Computed values

Task: estimate the r²SCAN result for the (0 0 1) surface plane of RhPtIn₄ (P4/mmm) (terminated by Pt over 2 In).
Answer: work function 4.6 eV

Task: estimate the r²SCAN result for the (1 1 0) surface plane of RbMg₄Mn₆O₁₅ (Im3̄m) (terminated by O (out of RbMg₂O₃) over 2 Mn).
Answer: work function 6.6 eV

Task: estimate the r²SCAN result for the (1 3 0) surface plane of Y₃Si₅ (Fdd2) (terminated by Si over Y₆Si₈).
Answer: work function 3.9 eV

Q: What does r²SCAN give for the (1 0 0) surface plane of Sr₄Mg₃Ag (P4/mmm) (terminated by 4 Sr over Mg₃Ag)?
A: The work function is 2.8 eV.

Q: What does r²SCAN give for the (1 1 2) surface plane of BaPdSn₃ (I4mm) (terminated by Pd over BaSn₂)?
A: The work function is 3.6 eV.

Task: estimate the r²SCAN result for the (1 1 0) surface plane of YbNi₄Cd (F4̄3m) (terminated by a half-occupied layer of Ni over YbNi₂Cd).
Answer: work function 4.0 eV

Task: estimate the r²SCAN result for the (1 0 0) surface plane of TaCo₄Ga₃ (I4/mmm) (terminated by TaCo₄Ga₃ over TaCo₄Ga₃).
Answer: work function 4.7 eV

Task: estimate the r²SCAN result for the (1 0 0) surface plane of Sr₂Pd₂Al (Fdd2) (terminated by a half-occupied layer of Al over Sr).
Answer: work function 2.9 eV

Task: estimate the r²SCAN result for the (1 0 1) surface plane of Ti₄TaC₄ (I4/m) (terminated by Ti over C and Ti).
Answer: work function 3.2 eV

Q: What does r²SCAN give for the (1 0 1) surface plane of ordered Ag₂Te₀.₅S₂.₅ (I4/m) (terminated by S over Ag, S and Ag)?
A: The work function is 5.4 eV.

Q: What does r²SCAN give for the (0001) surface plane of Hf₃NbAl₈ (R3m) (terminated by Hf over Al, Hf and 3 Al)?
A: The work function is 3.6 eV.

Q: What does r²SCAN give for the (0 1 1) surface plane of LaYNiPd (Amm2) (terminated by Y over Pd)?
A: The work function is 2.6 eV.

Q: What does r²SCAN give for the (0 0 1) surface plane of ScPtSi (Pnma) (terminated by Sc over PtSi)?
A: The work function is 3.4 eV.

Q: What does r²SCAN give for the (101) surface of Pt3Sb (I4/mmm) (ending in Pt over Pt and Pt)?
A: The work function is 5.0 eV.

Task: estimate the r²SCAN result for the (001) surface of La3SnO3 (C2/m) (ending in Sn over La).
Answer: work function 4.2 eV

Q: What does r²SCAN give for the (1 0 0) surface plane of Ho₅Mg₂₄ (I4̄3m) (terminated by 2 Mg over 4 Mg)?
A: The work function is 3.4 eV.